Ga2Al2SbAs3 (R3m) | GFN1-xTB (tight binding) | volume per atom: 24 A^3/atom